Computed values

single W adatom on Cu(111) with Ti in a quarter of its top layer; DFT-PBEsol (remark: not checked against measurements; the adatom is metastable, as it's lower once it enters or rearranges the surface; the added element's arrangement is assumed); adatom migration barrier for hopping in the most favorable direction: 0.084 eV
Al/Au(111) (single adatom, 3% biaxial compression); r²SCAN+rVV10 (remark: not checked against measurements); adatom migration barrier for hopping in the most favorable direction: 0.102 eV; Ea (exchange mechanism, adatom with surface atom): 0.299 eV
a single Pb adatom on Fe(100); r²SCAN+rVV10 (remark: this method missed its lab check on barriers); adatom migration barrier for hopping in the most favorable direction: 0.767 eV; Ea (exchange mechanism, adatom with surface atom): 1.118 eV
Mn/Pt(111) (single adatom, 1.5% biaxial compression); r²SCAN+rVV10 (remark: not checked against measurements); adatom migration barrier for hopping in the most favorable direction: 0.151 eV
single Zr adatom on monolayer MoTe2; HSE06//r²SCAN+rVV10 (remark: the same calculation in r2SCAN+rVV10 missed its lab check on barriers); adatom migration barrier for hopping in the most favorable direction: 0.510 eV
single V atom adsorbed on Ru(0001) with a monolayer of H in the fcc hollow sites; RPBE (remark: the same calculation in r2SCAN+rVV10 missed its lab check on barriers); adatom migration barrier for hopping in the most favorable direction: 0.711 eV
one Cr atom adsorbed on Si(111) with each topmost Si atom capped by a single F; r²SCAN+rVV10 (remark: this method missed its lab check on barriers; an idealized termination); adatom migration barrier for hopping in the most favorable direction: 0.128 eV
Pt/Rh(111) (single adatom, 1.5% biaxial compression); DFT-PBEsol (remark: not checked against measurements); adatom migration barrier for hopping in the most favorable direction: 0.193 eV
single Sb atom adsorbed on monolayer 1T-ZrS2; HSE06//r²SCAN+rVV10 (remark: the same calculation in r2SCAN+rVV10 missed its lab check on barriers; the program warned about an electronic state; may depend on the cell and k-mesh); adatom migration barrier for hopping in the most favorable direction: 0.404 eV
a single Pb adatom on monolayer WS2; DFT-PBEsol (remark: the same calculation in r2SCAN+rVV10 missed its lab check on barriers); adatom migration barrier for hopping in the most favorable direction: 0.200 eV
one Mg atom adsorbed on O-covered TiN(111) (1 ML O at the positions of the next N plane); r²SCAN+rVV10 (remark: this method missed its lab check on barriers; an idealized termination); adatom migration barrier for hopping in the most favorable direction: 0.684 eV
zinc adatom on tantalum (100); RPBE (remark: the same calculation in r2SCAN+rVV10 missed its lab check on barriers); adatom migration barrier for hopping in the most favorable direction: 0.431 eV
isolated P adatom on the bare AlN(10-10) surface; HSE06//r²SCAN+rVV10 (remark: the same calculation in r2SCAN+rVV10 missed its lab check on barriers; assumes that the spin changes freely along the path); adatom migration barrier for hopping in the most favorable direction: 1.413 eV; second-lowest directional hopping barrier for surface diffusion: 2.257 eV
a single Si adatom on Pd(100); RPBE (remark: the same calculation in r2SCAN+rVV10 missed its lab check on barriers; the program warned about an electronic state; the slab's magnetism may be an artefact); adatom migration barrier for hopping in the most favorable direction: 1.671 eV; Ea (exchange mechanism, adatom with surface atom): 0.410 eV
a single Na adatom on bare MgO(100); rev-vdW-DF2 (remark: the same calculation in r2SCAN+rVV10 missed its lab check on barriers); adatom migration barrier for hopping in the most favorable direction: 0.117 eV
one Ga adatom on bare c-TaN(100) (distorted); r²SCAN+rVV10 (remark: this method missed its lab check on barriers; the slab's magnetism may be an artefact; a soft, vacancy-free slab, unlike the real crystal); adatom migration barrier for hopping in the most favorable direction: 0.457 eV; second-lowest directional hopping barrier for surface diffusion: 0.562 eV